HSE06 run on Ba2VN3 [Cmce], P substituting for N (site 2 of 3), 1 in 12 finished: computed widest band gap in the vicinity of the Fermi level = 2.106 eV, computed gap between the highest occupied and lowest unoccupied levels = 2.106 eV
HISS+SOC run on PbClI [P4/nmm] finished: computed energy gap = 3.0 eV
LDA run on RbAuSeS2 (100) [#15], 9.1-Å-thick slab (remark: doubtful: the cells may differ in a second way, such as a distortion that only some of them made, so their differences needn't come from the stated change) finished: VBM depth below vacuum = 5.0 eV
HSE06 run on Nb5Te [C2/m], Se substituting for Te, 1 in 4 finished: electronic DOS in a window of about ±0.4 eV centered on the Fermi energy = 0.535 states/eV per atom
LDA+SOC run on Rh2Zn [#139] finished: electronic DOS in a window of about ±0.2 eV centered on the Fermi energy = 1.265 states/eV per atom, average Fermi velocity = 2.739 10⁵ m/s
r2SCAN run on TiAl2 (100) [#59], 7.7-Å-thick slab finished: vacuum work function = 3.7 eV
r2SCAN run on La2Ag4InGa3 [P-4m2] finished: electronic DOS in a window of about ±0.4 eV centered on the Fermi energy = 0.569 states/eV per atom
LDA run on Zn2GaPN4 [#31] finished: computed energy gap = 2.4 eV
BEEF-vdW run on HCrO2 [#7], Mn replacing Cr, site fraction 1/12 finished: computed gap between the highest occupied and lowest unoccupied levels = 0.340 eV
LDA run on La6Cu3Zn10In2Ga9 [P2], close pair (remark: doubtful: the average over energy may be far from the value at the Fermi level itself, and can even change the other way) finished: electronic DOS in a window of about ±0.4 eV centered on the Fermi energy = 0.384 states/eV per atom
r2SCAN+SOC run on D022 NbAl3, Ag replacing Al (site 1 of 2), site fraction 1/27 (remark: doubtful: it includes the strain energy of another functional's geometry) finished: substitutional energy = 1.7 eV
PET-OMAD-S (machine-learned potential) run on Pd3TeS2 [#155] (remark: doubtful: the cell and its end members may not have kept one structure) finished: energy of mixing ΔE_mix (reference states: PdTe and PdS, both in space group P63/mmc) = 49.74 meV/atom
PET-MAD-S 1.6 (machine-learned potential) run on YAgSSe [R-3m] finished: lowest zone-center optical phonon frequency (negative if imaginary) = 49.10 cm^-1
r2SCAN run on Rh4Zn3Sb [#139], Si replacing Sb, site fraction 1/4 finished: a-axis lattice constant = 4.289 Å, lattice parameter c = 12.03 Å, mean distance between the dopant and its 8 nearest neighbours = 2.535 Å, volume change per atom = -1.979 %
r2SCAN run on Hf2FePtSb2 (110) [#122], 6.6-Å-thick slab (remark: doubtful) finished: VBM depth below vacuum = 4.2 eV
vdW-DF3-opt2 run on TiV6Mo5 [Cmmm], (010) surface, 6.5 Å film finished: vacuum work function = 5.0 eV